Computed values

Calculations on TiGeO4 (I-4m2) with LDA yield an energy of mixing from TiO2 and GeO2 in the I41/amd structure of 12.73 meV/atom.